| Formula | Symmetry | Case | Method | Remark | Result | expt. |
|---|---|---|---|---|---|---|
| MoAlSi | P3212 | on the lattice of TaAlSi | GGA-PBEsol | - | D(E) averaged from about 0.2 eV below to about 0.2 eV above E_F 0.586 states/eV per atom | - |
| rhombohedral I6In2Pb | No. 146 | - | GGA-PBEsol | doubtful | directionally averaged hole effective mass (harmonic mean) 2.161 m0 | - |
| rhombohedral F5KNa4 | No. 166 | - | GGA-PBEsol | - | VRH shear modulus G 27.30 GPa; Young's modulus E in the Hill approximation 67.89 GPa; elastic stiffness constant C11 76.63 GPa; elastic stiffness constant C12 25.28 GPa; elastic stiffness constant C13 28.72 GPa | - |
| monoclinic AsB2Bi3Ga2 | No. 5 | - | r2SCAN+SOC | - | cell volume per atom 23.6 Å3/atom | - |
| BaCuGe3 | I4mm | - | r²SCAN | - | cell volume per atom 21.2 Å3/atom | - |
| tetragonal Hg2SeTe | No. 115 | - | vdW-DF3-opt1 | - | cell volume per atom 32.3 Å3/atom | - |
| Cd3ZnTe3S | Pmm2 | -1% uniaxial strain along [001] | r²SCAN | - | elastic strain energy 0.256 meV atom⁻¹; uniaxial stress (tension positive) -0.264 GPa | - |
| tetragonal Al2GaP2Sb | No. 119 | - | r²SCAN | - | lowest ω_opt(Γ) (< 0 if imaginary) 87.68 cm⁻¹; mean phonon thermal conductivity κ_ph at a temperature of 300 K 30.33 W/mK; lattice thermal conductivity perpendicular to the c axis at room temperature 35.17 W/mK; orientation-averaged phonon thermal conductivity at room temperature for isotopically pure material 31.32 W/mK | - |
| monoclinic AlGaSSe2 | No. 8 | - | HSE06+D3(BJ) | - | calculated band gap 2.43 eV | - |
| CsSbTe2 | R3m | - | PET-OMat-S (machine-learned potential) | - | formation enthalpy -0.53 eV/atom | - |
| trigonal AgCdLaSb2 | No. 156 | +3% shear, axes [11-20] and [1-100] | GGA-PBEsol | - | lowest ω_opt(Γ) (< 0 if imaginary) 41.98 cm⁻¹ | - |
| PdCu | P4/mmm | on the lattice of AuCu | GGA-PBEsol | without LO-TO splitting | highest Γ-point phonon frequency 194 cm⁻¹ | - |
| trigonal Mo3S3Se2Te | No. 156 | +1.6% strain applied along the [1-100] axis | BEEF-vdW | without LO-TO splitting | highest Γ-point phonon frequency 430 cm⁻¹ | - |
| SrHgSn | P63mc | +1% uniaxial strain along [0001] | PET-MAD-S 1.6 (machine-learned potential) | - | lowest ω_opt(Γ) (< 0 if imaginary) 49.65 cm⁻¹ | - |
| rhombohedral Ca4ClIN2 | No. 166 | (11-20) in-plane biaxial strain of +2.4%, no out-of-plane cell relaxation | GAM | - | elastic strain energy 8.064 meV atom⁻¹; average in-plane stress (σ_xx + σ_yy)/2 (tensile > 0) 2.538 GPa | - |
| tetragonal AgAl7La2 | No. 115 | - | PET-MAD-S 1.6 (machine-learned potential) | - | cell volume per atom 21.0 Å3/atom | - |
| tetragonal AgNiPb4 | No. 123 | - | GGA-PBEsol | - | cell volume per atom 25.1 Å3/atom | - |
| V3TiRh2 | P4mm | - | PET-OMat-S (machine-learned potential) | - | VRH shear modulus G 56.07 GPa; Young's modulus E in the Hill approximation 152.9 GPa; elastic stiffness constant C11 240.1 GPa; elastic stiffness constant C12 188.4 GPa; elastic stiffness constant C13 138.3 GPa; elastic stiffness constant C33 272.8 GPa | - |
| hexagonal CuInTi | No. 194 | - | SCAN+rVV10 | - | cell volume per atom 16.2 Å3/atom | - |
| 1T-vanadium diselenide | - | under biaxial strain of +0.8% in the (0001) plane | r2SCAN+D3(BJ) | - | a-axis length 3.428 Å; c lattice constant 6.024 Å; ρ_calc 5.656 g/cm³; avg. NN distance r_NN 2.495 Å; min. Se–1NN distance 2.495 Å; maximum distance from Se to its first-shell neighbors 2.495 Å | unstrained VSe2 (1T, P-3m1): a = 3.35, c = 6.12 Å |
| zinc-blende aluminum phosphide | - | (111) in-plane biaxial strain of +3%, no out-of-plane cell relaxation | r²SCAN | - | avg. NN distance r_NN 2.396 Å; min. Al–1NN distance 2.396 Å; maximum distance from Al to its first-shell neighbors 2.428 Å | - |
| tetragonal Al2Pt2RhRu | No. 115 | - | DFT-LDA | doubtful: it includes the strain energy of another functional's geometry | formation enthalpy -0.08 eV/atom | - |
| La2In2TeSe3 | Pm | - | r²SCAN | - | ρ_calc 6.495 g/cm³; avg. NN distance r_NN 2.882 Å; a-axis length 6.164 Å; cell parameter along the b axis 4.432 Å; c lattice constant 8.160 Å; β (conventional cell) 90.23 degrees | - |
| tetragonal CuPtTi4 | No. 123 | cell parameters taken from Ti4PtAg | HSE | without LO-TO splitting | highest Γ-point phonon frequency 302 cm⁻¹ | - |
| monoclinic S8TiV2Zr | No. 12 | - | r²SCAN | doubtful: it includes the strain energy of another functional's geometry | formation enthalpy -1.28 eV/atom | - |
| monoclinic AgCsLi2S4Sn2 | No. 8 | - | HSE | - | calculated band gap 2.16 eV | - |
| trigonal Cr2MoN4V | No. 156 | - | DFT-LDA | - | D(E) averaged from about 0.2 eV below to about 0.2 eV above E_F 0.566 states/eV per atom | - |
| tetragonal MoNZr | No. 129 | - | HSE | - | formation enthalpy -1.22 eV/atom | - |
| rhombohedral CNbTi | No. 166 | - | SevenNet-0 (machine-learned potential) | - | formation enthalpy -0.65 eV/atom | - |
| monoclinic scandium tantalate | No. 12 | - | SevenNet-l3i5 (machine-learned potential) | - | formation enthalpy -3.19 eV/atom | - |
| monoclinic Cs3Fr2H6Rb | No. 8 | - | r2SCAN+D3(BJ)-ATM+SOC | doubtful | directionally averaged hole effective mass (harmonic mean) 0.726 m0 | - |
| tetragonal AsSc2 | No. 129 | - | MACE-MPA-0 (machine-learned potential) | without LO-TO splitting | highest Γ-point phonon frequency 280 cm⁻¹ | - |